At the LDA level, a neutral Ta-site vacancy in Ba2Ta2O7 (barium tantalum oxide) in C2/m (33-atom cell) shows a calculated energy gap between occupied and unoccupied states of 0.901 eV.
According to HSE06, Sb substituting for P (site 2 of 2) in MgCu2P2O8 in P1 (1 in 8) has a calculated energy gap between occupied and unoccupied states of 3.669 eV, a net magnetic moment of the simulation cell (spin only) of 0.000 μB and a largest local magnetic moment (spin contribution) of 0.806 μB.
According to PBEsol, a Ge substitutional on Sb (site 4 of 4) in ordered In0.625Al0.375As0.5Sb0.5 in R3m (1 in 12) (remark: doubtful: it relaxed to a cell whose proportions differ from the given one's by over 8%) has a calculated energy gap between occupied and unoccupied states of 0.000 eV.
At the r2SCAN level, a Bi substitutional on Ge (site 1 of 7) in Sn5Ge7 (tin germanide) in P3m1 (1 in 21) shows a calculated energy gap between occupied and unoccupied states of 0.000 eV.